Simulation summary

Crystal, Method, Remark, Thermochemical threshold energy at 0 K [eV]
gas-phase dissociative electron attachment e⁻ + ZrCl3(NHMe) → ZrCl2(NHMe) + Cl⁻, CCSD(T)//ωB97X-D3(BJ), not checked against measurements, 1.47